Computed values

r2SCAN on HSE06 geometries gives Ca on Ga's site next to interstitial H in beta-Ga2O3 (C2/m) (charge +1, spin 1/2, on the Ga site with 6 O at a mean 2.00 Å, about C1 symmetry, nucleus: H with 1 O at 1.00 Å, part of the defect, 4.24 Å from the atom with the most spin) an A$_{iso}$(¹H) of 0.00 MHz, an axial component b of the ¹H hyperfine tensor (with A∥ = a + 2b) of 0.77 MHz and an atomic spin population (Voronoi partitioning) of 0.000 electrons.

PBEsol on HSE06 geometries predicts that a complex of an Al-on-Zr substitution and H at an interstitial site (Al$_{Zr}$–H$_{i}$) in monoclinic zirconia (P2$_{1}$/c) (charge +1, spin 1/2, about C1 symmetry, nucleus: H with 1 O at 0.97 Å, part of the defect, 3.08 Å from the atom with the most spin) (remark: a lower, rearranged state exists) has an A$_{iso}$(¹H) of -0.77 MHz, an axial component b of the ¹H hyperfine tensor (with A∥ = a + 2b) of 1.68 MHz and an atomic spin population (Voronoi partitioning) of 0.001 electrons.

PBEsol on HSE06 geometries gives a complex of a N-on-O substitution and H at an interstitial site (N$_{O}$–H$_{i}$) in cubic yttrium oxide (Ia-3) (charge +1, spin 1/2, about C1 symmetry, nucleus: H with 1 N at 1.04 Å and 3 Y at 2.43 to 2.66 Å, part of the defect, 1.04 Å from the atom with the most spin) (remark: this charge is never the stable one) an A$_{iso}$(¹H) of -30.9 MHz, an axial component b of the ¹H hyperfine tensor (with A∥ = a + 2b) of 20.0 MHz and an atomic spin population (Voronoi partitioning) of 0.037 electrons.

HSE06 hybrid DFT gives a complex of a Be-on-Al substitution and H at an interstitial site (Be$_{Al}$–H$_{i}$) in aluminum nitride (charge -1, spin 1/2, about Cs symmetry, nucleus: H with 3 Al at 1.94 to 2.05 Å and 3 N at 2.01 to 2.14 Å, part of the defect and with the most spin) (remark: this charge is never the stable one) an A$_{iso}$(¹H) of 1105 MHz, an axial component b of the ¹H hyperfine tensor (with A∥ = a + 2b) of 1.81 MHz, an atomic spin population (Voronoi partitioning) of 0.528 electrons, a s-orbital spin population in the atom's PAW sphere of 0.289 electrons and a p contribution to the site's PAW-sphere spin magnetisation of 0.003 electrons.

DD-PBE0 on HSE06 geometries gives Al on Si's site next to interstitial H in ZrSiO4 (I41/amd) (charge -1, spin 1/2, about C1 symmetry, nucleus: H with 1 O at 0.98 Å and 1 Zr at 2.49 Å, part of the defect, 2.49 Å from the atom with the most spin) (remark: this charge is never the stable one) an A$_{iso}$(¹H) of 12.2 MHz, an axial component b of the ¹H hyperfine tensor (with A∥ = a + 2b) of 4.76 MHz and an atomic spin population (Voronoi partitioning) of 0.020 electrons.

DD-PBE0 on HSE06 geometries gives a complex of a N-on-O substitution and H at an interstitial site (N$_{O}$–H$_{i}$) in theta-alumina (C2/m) (charge -1, spin 1/2, on the O site with 3 Al at a mean 1.83 Å, about Cs symmetry, nucleus: H with 1 N at 1.09 Å, part of the defect and with the most spin) (remark: this charge is never the stable one) an A$_{iso}$(¹H) of -7.89 MHz, an axial component b of the ¹H hyperfine tensor (with A∥ = a + 2b) of 35.2 MHz and an atomic spin population (Voronoi partitioning) of 0.274 electrons.

r2SCAN on HSE06 geometries gives a complex of a Ga-on-Sn substitution and H at an interstitial site (Ga$_{Sn}$–H$_{i}$) in rutile tin dioxide (charge +1, spin 1/2, about C1 symmetry, nucleus: H with 1 O at 0.98 Å, part of the defect, 2.45 Å from the atom with the most spin) an A$_{iso}$(¹H) of 0.70 MHz, an axial component b of the ¹H hyperfine tensor (with A∥ = a + 2b) of 3.73 MHz and an atomic spin population (Voronoi partitioning) of 0.001 electrons.

HSE06 hybrid DFT predicts that a complex of a Mg-on-B substitution and H at an interstitial site (Mg$_{B}$–H$_{i}$) in c-boron nitride (charge -1, spin 1/2, about C3v symmetry, nucleus: H with 3 B at 1.61 Å, 1 Mg at 1.67 Å and 3 N at 1.83 Å, part of the defect and with the most spin) (remark: this charge is never the stable one) has an A$_{iso}$(¹H) of 1333 MHz, an axial component b of the ¹H hyperfine tensor (with A∥ = a + 2b) of 1.63 MHz, an atomic spin population (Voronoi partitioning) of 0.510 electrons, a s-orbital spin population in the atom's PAW sphere of 0.333 electrons and a p contribution to the site's PAW-sphere spin magnetisation of 0.003 electrons.

DD-PBE0 on HSE06 geometries predicts that a complex of a Sr-on-Hf substitution and H at an interstitial site (Sr$_{Hf}$–H$_{i}$) in hafnium oxide (Pca2$_{1}$) (charge 0, spin 1/2, about C1 symmetry, nucleus: H with 1 O at 0.97 Å, 1 Sr at 2.41 Å and 1 Hf at 2.48 Å, part of the defect, 3.54 Å from the atom with the most spin) (remark: this charge is never the stable one; the electron may be partly the host's own) has an A$_{iso}$(¹H) of -0.01 MHz, an axial component b of the ¹H hyperfine tensor (with A∥ = a + 2b) of 1.26 MHz and an atomic spin population (Voronoi partitioning) of 0.000 electrons.